| Compound | Symmetry | Case | Theory | Computed E$_g$ (direct) [eV] |
|---|---|---|---|---|
| Zn5SeTe4 | Cm | +3% uniaxial strain along [001] | HSE06 | 1.934 |
| V$_2$CaO$_6$ | P$\bar{3}$1m | - | vdW-DF-cx | 1.920 |
| SnCdPb$_2$S$_4$ | P4mm | +0.5% isotropic strain within the (001) plane | PBE0 | 1.072 |
| C$_{10}$H$_8$Cl$_2$F$_2$N$_2$Pt | P$\bar{1}$ | - | HSE06+D3(BJ) | 3.749 |
| ordered CuGa$_{0.5}$Al$_{0.5}$O$_2$ | P$\bar{3}$m1 | - | PBE0 | 4.057 |
| ZrAl$_2$SrO$_6$ | R32 | - | HSE06 | 5.052 |
| CsRbNaYCl6 | F-43m | -2.4% biaxial strain in the (001) plane, other dimensions held | HSE06 | 6.506 |
| SnTi$_2$Ca$_2$O$_8$ | C2/m | ε_[001] = +3%, uniaxial | LDA | 3.082 |